DFT results

Task: estimate the DD-PBE0 on HSE06 geometries result for In on Zr's site in monoclinic ZrO2 (space group P21/c) (charge +1, spin 1, about C1 symmetry, nucleus: O with 3 Zr at 2.04 to 2.22 Å, 2.84 Å from the atom with the most spin) (remark: a lower, rearranged state exists).
Answer: ¹⁷O isotropic hyperfine coupling constant -2.74 MHz, ¹⁷O anisotropic hfi parameter (A∥ − a)/2 -3.19 MHz, nuclear quadrupole coupling constant of ¹⁷O -1.25 MHz and spin density integrated over the atom's Voronoi cell 0.036 electrons

Q: What does HSE give for a pair made of a calcium-on-aluminum substitution and a fluorine-on-oxygen substitution in α-Al<sub>2</sub>O<sub>3</sub> (charge +1, spin 1/2, about C1 symmetry, nucleus: O with 4 Al at 1.87 to 2.17 Å and 1 O at 2.12 Å, with the most spin)?
A: The ¹⁷O isotropic hyperfine coupling constant is -60.1 MHz, the ¹⁷O anisotropic hfi parameter (A∥ − a)/2 is -80.5 MHz, the nuclear quadrupole coupling constant of ¹⁷O is -8.36 MHz, the EFG asymmetry parameter η is 0.40, the spin density integrated over the atom's Voronoi cell is 0.488 electrons and the s-orbital spin population in the atom's PAW sphere is 0.011 electrons.

Q: What does r2SCAN on HSE06 geometries give for a pair made of a sulfur-on-oxygen substitution and interstitial copper in α-quartz SiO<sub>2</sub> (charge 0, spin 1/2, about C1 symmetry, nucleus: O with 2 Si at 1.61 to 1.66 Å, 2.86 Å from the atom with the most spin) (remark: this charge is never the stable one; in a test radical the isotropic part was over 25% off the all-electron value)?
A: The ¹⁷O isotropic hyperfine coupling constant is -69.6 MHz and the ¹⁷O anisotropic hfi parameter (A∥ − a)/2 is -17.7 MHz.

Q: What does HSE give for a pair made of a magnesium-on-hafnium substitution and a tungsten-on-hafnium substitution in monoclinic HfO<sub>2</sub> (space group P2<sub>1</sub>/c) (charge -1, spin 1/2, about C1 symmetry, nucleus: O with 1 W at 1.96 Å, 1 Hf at 2.03 Å and 1 Mg at 2.04 Å, 1.96 Å from the atom with the most spin)?
A: The ¹⁷O isotropic hyperfine coupling constant is -0.37 MHz, the ¹⁷O anisotropic hfi parameter (A∥ − a)/2 is -6.04 MHz, the nuclear quadrupole coupling constant of ¹⁷O is -2.98 MHz, the EFG asymmetry parameter η is 0.63, the spin density integrated over the atom's Voronoi cell is 0.039 electrons and the p-orbital spin population in the atom's PAW sphere is 0.013 electrons.

Q: What does HSE give for a pair made of a fluorine-on-oxygen substitution and a scandium-on-hafnium substitution in ZrHfO<sub>4</sub> (space group Pc) (polar orthorhombic phase, Hf and Zr in alternate (001) planes, charge +1, spin 1/2, on the O site with 2 Hf and 1 Zr at a mean 2.11 Å, about C1 symmetry, nucleus: O with 2 Zr at 2.16 to 2.27 Å and 1 Sc at 2.25 Å, with the most spin) (remark: a lower, rearranged state exists)?
A: The ¹⁷O isotropic hyperfine coupling constant is -46.7 MHz, the ¹⁷O anisotropic hfi parameter (A∥ − a)/2 is -122 MHz, the nuclear quadrupole coupling constant of ¹⁷O is -13.8 MHz, the EFG asymmetry parameter η is 0.05, the spin density integrated over the atom's Voronoi cell is 0.811 electrons and the s-orbital spin population in the atom's PAW sphere is 0.012 electrons.

Task: estimate the DD-PBE0 on HSE06 geometries result for a pair made of a lanthanum-on-hafnium substitution and interstitial hydrogen in zircon-type HfSiO<sub>4</sub> (charge -1, spin 1/2, about C1 symmetry, nucleus: O with 1 Si at 1.64 Å and 2 Hf at 2.12 to 2.27 Å, 2.09 Å from the atom with the most spin) (remark: this charge is never the stable one).
Answer: ¹⁷O isotropic hyperfine coupling constant -28.7 MHz, ¹⁷O anisotropic hfi parameter (A∥ − a)/2 -10.5 MHz, nuclear quadrupole coupling constant of ¹⁷O -2.79 MHz and spin density integrated over the atom's Voronoi cell 0.057 electrons

Task: estimate the r2SCAN on HSE06 geometries result for a pair made of an aluminum-on-magnesium substitution and a scandium-on-magnesium substitution in MgO (charge +1, spin 1/2, about C2v symmetry, nucleus: O with 1 Al at 1.93 Å, 4 Mg at 2.05 to 2.35 Å and 1 Sc at 2.20 Å, 2.2 Å from the atom with the most spin, mean of 2 alike) (remark: in a test radical the isotropic part was over 25% off the all-electron value).
Answer: ¹⁷O isotropic hyperfine coupling constant -24.7 MHz and ¹⁷O anisotropic hfi parameter (A∥ − a)/2 -2.67 MHz

Task: estimate the r2SCAN on HSE06 geometries result for Fe on Ga's site next to In on Ga's site in β-Ga2O3 (space group C2/m) (charge +1, spin 2, on the Ga site with 6 O at a mean 2.00 Å and the Ga site with 6 O at a mean 2.00 Å, about C1 symmetry, nucleus: O with 2 Ga at 1.84 Å and 1 Fe at 1.97 Å, 1.97 Å from the atom with the most spin) (remark: the ground state is unsure; in a test radical the isotropic part was over 25% off the all-electron value).
Answer: ¹⁷O isotropic hyperfine coupling constant -27.0 MHz and ¹⁷O anisotropic hfi parameter (A∥ − a)/2 -2.76 MHz